DFT results

the aqueous cleavage of the Si-N bond of SiF3-N(SiH3)2 (a cluster model of silicon nitride) by HF with H3O⁺, 3 further explicit waters, etchant at 1 mol/L, its parts already together, associative path | PBE0-D3(BJ)/SMD//B3LYP-D4 (remark: this method missed its lab check; the change with temperature is unreliable; ωB97M-V's Si-N barriers are far below those from measured etch rates) | lg(k/s⁻¹) per bond from Eyring theory at 80 °C and c(preassociated etchant) = 1 mol/L: 3.3
hydrolysis of the Si–Br bond of SiH<sub>3</sub>-Br in water, +3 explicit H2O, pure H2O, associative | LC-ωPBE-D3(BJ)/SMD//B3LYP-D4 (remark: this method missed its lab check; the change with temperature is unreliable; rough, as its top isn't a saddle) | common logarithm of the transition-state theory (TST) rate per bond per second in pure water at 80 °C: 9.0 | common logarithm of the transition-state theory (TST) rate per bond per second in pure water at 160 °C: 8.8
aqueous cleavage of the Si-Cl bond of Si(SiH3)3-Cl (a cluster model of silicon after a halogen's etch) by water (helped by NH4⁺), reactants plus 3 explicit H2O, etchant conc. 1 M, direct non-adduct route | r²SCAN-D4/SMD//B3LYP-D4 (remark: this method missed its lab check; the change with temperature is unreliable) | log10 of the reaction rate per bond in 1/s from the Eyring equation at 80 °C with 1 M etchant: 4.7
the aqueous oxidation of the Ge-H bond of GeH(GeH3)2-H (a cluster model of germanium) by HO2⁻, no further explicit waters, etchant at 1 mol/L, one-step oxidation | ωB97M-V/C-PCM//B3LYP-D4 (remark: this method missed its lab check; the change with temperature is unreliable; B3LYP-D4 and ωB97M-V disagree, so the saddle may be misplaced; probably too high, as this functional overestimates saddles with a long O-O bond; with so few waters the separated reactants lie too high, so the etchant seems too reactive; ωB97M-V's barriers for Ge and SiGe are far above those from measured etch rates) | log10 of the reaction rate per bond in 1/s from the Eyring equation at 80 °C with 1 M etchant: -3.6
oxidation of the Si–Sn bond in the SiGeSn cluster model Si(OH)<sub>3</sub>-SnH<sub>3</sub> by HO<sub>2</sub>⁻ in water, 1 M etchant, +3 explicit H2O, multi-step oxidation | ωB97M-V/C-PCM//B3LYP-D4 (remark: this method missed its lab check; the change with temperature is unreliable) | log10 of the reaction rate per bond in 1/s from the Eyring equation at 80 °C with 1 M etchant: 7.3
Si–O bond cleavage in Si(OH)<sub>3</sub>-OSi(OH)<sub>3</sub> (a cluster model of SiO<sub>2</sub>) by F⁻ in aqueous solution, no further explicit waters, etchant at 1 mol/L, associative path | ωB97M-V/C-PCM//B3LYP-D4 (remark: this method missed its lab check; the change with temperature is unreliable; with so few waters the separated reactants lie too high, so the etchant seems too reactive) | log10 of the reaction rate per bond in 1/s from the Eyring equation at 80 °C with 1 M etchant: 6.7
aqueous cleavage of the Si-N bond of SiCl(OH)2-NHSiH3 (a cluster model of nitride with leftover Cl) by acid hydrolysis with H3O⁺, associative pathway, 3 additional explicit waters, etchant concentration 1 mol/L | PBE0-D3(BJ)/SMD//B3LYP-D4 (remark: this method missed its lab check; the change with temperature is unreliable; ωB97M-V's Si-N barriers are far below those from measured etch rates) | log10 of the reaction rate per bond in 1/s from the Eyring equation at 80 °C with 1 M etchant: 2.7 | log10 of the reaction rate per bond in 1/s from the Eyring equation at 160 °C with 1 M etchant: 2.8
B–O bond cleavage in B(OH)<sub>2</sub>-OB(OH)<sub>2</sub> (a cluster model of B<sub>2</sub>O<sub>3</sub>) by F⁻ in aqueous solution, associative pathway, 3 additional explicit waters, etchant concentration 1 mol/L | PBE0-D3(BJ)/SMD//B3LYP-D4 (remark: this method missed its lab check; the change with temperature is unreliable) | log10 of the reaction rate per bond in 1/s from the Eyring equation at 80 °C with 1 M etchant: 1.0